Computed values

Zr5Si4 (space group P63/mcm), point defect Ge_Si (13-fold site), 1 in 16
functional: vdW-DF-cx
remark: doubtful: it includes the strain energy of another functional's geometry
ΔE_sub: -0.02 eV

ScOBr, point defect Zr_Sc in a sheet, 1 in 8
functional: GGA-PBEsol
remark: doubtful
ΔE_sub: 2.11 eV